Simulation summary

ordinary Hf–O bond near the interface between the HfO<sub>2</sub> film and the In-terminated InAs(001) surface, 3.2 Å into the amorphous HfO2 from interface 1, the upper cation-terminated (001) face of InAs against HfO2, total charge 0, reaction: among the atoms of Hf-O + H2, a step that breaks In-O, In-O, O-Hf, O-Hf, Hf-O and H-H and forms In-O, In-H, O-Hf, O-H, O-Hf, Hf-O and Hf-O
functional: r2SCAN+rVV10
remark: one path at one site in one model; a more direct path may be much lower; not checked against measurements
apparent reaction barrier measured from the isolated neutral site and gaseous H<sub>2</sub>: 1.04 eV

clean monoclinic HfO<sub>2</sub>(-111) surface, band of the rock of CH3 bonded to N (mixed with the antisymmetric N-C stretch of CH3 bonded to N; the 3rd highest in wavenumber of 3 such; 5 modes per cell) at the reacting site after the step SiMe2(NMe2)2 → SiMe2(NMe2)* + NMe2*, 1.3 nm² cell
functional: r2SCAN+rVV10
remark: such values missed their lab check in r2SCAN+rVV10; the product may have lower forms
intensity-weighted mean harmonic frequency: 1121 1/cm
harmonic vibrational frequency upon H-to-D isotopic substitution: 908 1/cm

clean diamond C(100)(2×1), symmetric-dimer reconstruction, Cl atom (bonded to Hf, and to C of the surface) of intact adsorbed HfCl4, coverage 0.99 per nm²
functional: PBEsol ΔSCF on r2SCAN+rVV10 geometries
remark: its lab check passed, but had no case like this; a lower magnetic state wasn't used
Cl 2p3/2 core-level binding energy (CLBE, from the surface's pre-adsorption vacuum level, aligned to one measured peak): 205.78 eV

bare MgO(100), reaction Mg* + 2 HCl(g) + 2 N2H4(g) → Mg vacancy holding 2 H + MgCl2(N2H4)2(g) at a top Mg atom (originally bonded to 5 O), 1.41 nm² cell
functional: ωB97M-V//r2SCAN+rVV10
remark: not checked against measurements
ΔE<sub>rxn</sub> per atom removed (overall reaction): -1.59 eV